Computed values

Task: estimate the LAK with a full core hole on r²SCAN geometries result for an O atom (neighbours In at 2.15 Å (which has 6 O), In at 2.19 Å (6 O), In at 2.24 Å (6 O), In at 2.56 Å (6 O)) in amorphous In-Ga-Zn oxide (In:Ga:Zn = 3:2:1) (defect-free, quenched sample 3, 1 eV broadening, energy scale calibrated to ZnO's measured peak) (remark: not checked against measurements; a learned potential made the glass).
Answer: cross section at the 1st of 2 maxima in the O K-edge NEXAFS spectrum 0.89 Mb and O K-edge XAS peak cross-section (peak 2 of 2) 0.87 Mb

Q: What does r²SCAN ΔSCF on r²SCAN+rVV10 geometries give for an Al atom (bonded to 3 O, and to O of the surface) of intact adsorbed Al(OMe)3 on α-Al2O3 (0001) (hydroxylated, bridging OH: 15.3 nm⁻²) (θ = 0.73 nm⁻²) (remark: not checked against measurements)?
A: The core-level Al 2p3/2 binding-energy shift (relative to Al bonded to 3 O in gaseous Al(OMe)3) is -1.91 eV, the initial-state part of the Al 2p3/2 shift (relative to Al bonded to 3 O in gaseous Al(OMe)3) is -0.88 eV and the final-state (screening) part of the Al 2p3/2 shift (relative to Al bonded to 3 O in gaseous Al(OMe)3) is -1.03 eV.

Q: What does HSE06-D3(BJ)//r²SCAN+rVV10 with a ωB97M-V cluster correction give for the etch step (*O)3SiF + Cl2(g) → (*O)2SiClF + *OCl (Cl2 breaking the Si-O back bond) on α-quartz SiO2(10-10) surface with 7.6 vicinal Si-OH groups per nm² (in-plane cell area of 1.31 nm²) (remark: not checked against measurements; the reference surface relaxed to a lower form)?
A: The adsorption energy E_ads before reaction (negative = exothermic) is -0.32 eV and the energy of reaction (infinitely separated reactants to product) is 2.48 eV.

Q: What does r²SCAN+rVV10 give for the etch step (*Si)2SiI2 → the surface without it + SiI2(g) (SiI2 leaving; once the site has reacted with 1 HI) on (100) silicon with a 2×1 dimer reconstruction and every dimer atom singly H-terminated (in-plane cell area of 1.18 nm²) (remark: this method missed its lab check on barriers; no saddle was found)?
A: The E_act is 3.14 eV.

Q: What does HISS give for an O vacancy near the interface of HfO2/SiO2 on Si(001) (4.6 Å into the amorphous HfO2 from interface 3, the second interface of SiO2 with HfO2, at a site bonded to 3 Hf) (remark: one site in one model; a metastable level in HSE06; the same calculation in HSE06 missed its lab check)?
A: The +1/0 trap level above the silicon valence band edge is 0.46 eV.

Task: estimate the G0W0@ωB97X-D3(BJ)//ωB97X-D3(BJ) result for gaseous SnF3(OH) (name: trifluoro(hydroxo)tin) (remark: not checked against measurements).
Answer: vertical ionization energy from occupied level 2 (counted from the HOMO, degenerate levels as one) 14.2 eV, vertical ionization energy from occupied level 3 (counted from the HOMO, degenerate levels as one) 15.5 eV, vertical ionization energy from occupied level 4 (counted from the HOMO, degenerate levels as one) 16.0 eV, vertical ionization energy from occupied level 5 (counted from the HOMO, degenerate levels as one) 16.7 eV, vertical ionization energy from occupied level 6 (counted from the HOMO, degenerate levels as one) 17.9 eV and vertical ionization energy from occupied level 7 (counted from the HOMO, degenerate levels as one) 19.6 eV

Q: What does DFT-r2SCAN give for an O atom (bonded to 4 In at 2.12 to 2.27 Å) in amorphous In-Ga-O with In:Ga = 2:1 (quenched sample no. 8, free of defects) (remark: such values missed their lab check; a learned potential made the glass)?
A: The ¹⁷O C_Q is 3.73 MHz and the quadrupole asymmetry parameter η is 0.15.

Task: estimate the DD-RSH-CAM result for a Mn interstitial (Mn_i) in orthorhombic silicon carbodiimide nitride [Aea2, orthorhombic] (remark: a lower state may be missing; this method missed its lab check on levels).
Answer: PL band width W(300 K) for hole capture by the +1 state 1.19 eV

Task: estimate the DFT-r2SCAN result for the F-43m ZnTe host with iodine incorporated at 1.56% of the tellurium lattice positions (2.8×10²⁰ cm⁻³) (periodic dopant array, charge state q = 0, cell fixed to the undoped r2SCAN+rVV10 lattice, no SOC) (remark: not checked against measurements; the sampled k-points may miss some valleys).
Answer: εF − εc for the undoped host with a jellium background at matched electron concentration 0.485 eV

Task: estimate the r²SCAN with half a core hole result for an O atom (neighbours Zn at 1.89 Å (which has 4 O), Zn at 1.95 Å (4 O), In at 2.09 Å (5 O), Zn at 2.10 Å (5 O)) in amorphous In-Zn-O with In:Zn = 1:3 (sample 7, generated by quenching, no defect introduced, smeared by 1 eV, energy axis anchored to the peak position measured for ZnO) (remark: not checked against measurements; a learned potential made the glass).
Answer: cross section at the 1st of 4 maxima in the O K-edge NEXAFS spectrum 0.71 Mb, O K-edge XAS peak cross-section (peak 2 of 4) 0.96 Mb, photoabsorption cross-section σ at the 3rd of 4 O K-edge peaks 0.85 Mb and absolute height of the 4th of 4 oxygen K-edge XAS peaks 0.44 Mb

Task: estimate the HSE06 on r²SCAN geometries result for an H atom (neighbours Ga at 1.63 Å (which has 4 O), Ga at 2.00 Å (5 O); nearest O at 2.41 and 2.53 Å) at an O vacancy with one H 4.0 Å away (charge 0; as H on metal; the missing O was bonded to 2 In and 2 Ga; the metals nearest to the vacant site are In at 1.7 Å, Zn at 1.8 Å, Ga at 2.2 Å, Ga at 3.2 Å and Ga at 3.6 Å) in amorphous In-Ga-Zn oxide (In:Ga:Zn = 2:3:1) (remark: not checked against measurements; a learned potential made the glass; it may ionize in a larger cell; this form is never the stable one in HSE06).
Answer: ¹H a_iso 25.3 MHz, ¹H hyperfine coupling tensor principal component (smallest in magnitude) 24.2 MHz, A_mid(¹H) (hyperfine principal value of intermediate magnitude) 24.6 MHz and ¹H hyperfine interaction along the principal axis of strongest coupling 27.2 MHz

Q: What does DFT-HSE06 give for Sb_i migration in tetragonal germania (path: the lowest for long-range travel, charge +3) (remark: not checked against measurements)?
A: The activation barrier for hopping is 2.86 eV.

Q: What does DFT-r2SCAN give for the C–Ge complex (C_Si–Ge_Si) in beta-silicon nitride [P63/m, hexagonal] (net spin moment: 1 μB for charge -1, 0 μB for charge -2) (remark: such values missed their lab check)?
A: The Franck–Condon energy EFC in final charge state -1, from the ground-state geometry of initial charge state -2 is 1.81 eV, the Huang–Rhys factor S for relaxation in charge state -1 from the geometry of charge state -2 is 33, the effective phonon energy at charge -1, -1/-2 configuration coordinate is 52 meV, the Franck–Condon energy EFC in final charge state -2, from the ground-state geometry of initial charge state -1 is 1.33 eV, the Huang–Rhys factor S for relaxation in charge state -2 from the geometry of charge state -1 is 17 and the effective phonon energy at charge -2, -1/-2 configuration coordinate is 71 meV.

Q: What does r²SCAN-D4/SMD//B3LYP-D4 with 12 explicit outer waters give for ligand exchange in water (C6H18N4 + [Ru(H2O)6]³⁺ ⇌ [Ru(C6H18N4)(H2O)2]³⁺ + 4 H2O) (ligand, in any protonation state: triethylenetetramine) (remark: the same calculation in ωB97M-V/SMD missed its lab check; the method's mean absolute error on like measurements is 2.9 log units)?
A: The log K for binding at 25 °C is 37.6.

Q: What does rev-vdW-DF2 give for RhH(CO)4 on O-precovered Rh(111) (7.9 O/nm²) (A = 1.01 nm²) (remark: this method missed its lab check on clean surfaces; a ligand is bound by another atom than usual; the layer rearranges into a higher form than its reference, and a lower one may exist; an adsorbed state may be short-lived; it may split as it lands; the search may have missed a lower arrangement of the layer)?
A: The chemisorption or physisorption energy (negative if bound) is -1.71 eV.

Q: What does rev-vdW-DF2//r²SCAN+rVV10 give for the etch step *Ti + *NH2 + HBr(g) → *Ti-Br + NH3(g) (HBr turning NH2 into NH3; once the site has reacted with 2 HBr) on clean TiN(100) (cell area 1.16 nm²) (remark: not checked against measurements; a barrierless path may exist; a higher saddle may lie on the way)?
A: The overall activation energy with desorption included, taken as the largest climb from any state to a later one is 0.92 eV.